Computed values

When CaPbSnTe3 in Imm2 is calculated with r2SCAN+rVV10, the bulk modulus B is 44 GPa.